Computed values

Compound & Space group & Case & Theory & Result \\
\hline
C$_{5}$H$_{5}$Br$_{2}$N & Pca2$_{1}$ & at 1.5 gigapascals & r²SCAN+D3(BJ) & maximum first-shell bond length around nitrogen 1.058 Å; ΔV/V$_{0}$ -8.283 % \\
C$_{6}$H$_{6}$N$_{4}$O$_{2}$ & P-1 & - & r²SCAN+D3(BJ) & maximum first-shell bond length around nitrogen 1.338 Å \\
B$_{3}$In$_{3}$N$_{4}$P$_{2}$ & Amm2 & - & r²SCAN+D3(BJ) & maximum first-shell bond length around nitrogen 1.600 Å \\
C$_{12}$H$_{16}$CdN$_{2}$S$_{8}$ & C2/m & biaxial ε$_{∥}$ = +0.8%, (010) plane & r²SCAN+D3(BJ) & maximum first-shell bond length around nitrogen 1.341 Å; lattice strain perpendicular to the (010) planes -1.035 % \\
tristrontium dinitride & C2/m & uniaxially strained by +3% along [100] & DFT-r2SCAN & maximum first-shell bond length around nitrogen 3.013 Å; mean transverse strain ε$_{trans}$ -1.077 % \\
silver(I) dicyanamide & Pnma & biaxial ε$_{∥}$ = +2.4%, (100) plane & DFT-r2SCAN & maximum first-shell bond length around nitrogen 1.288 Å; lattice strain perpendicular to the (100) planes -1.216 % \\